crystal; symmetry; method; formation energy [eV per atom]
SrPbF6; R-3; GGA-PBEsol; -2.70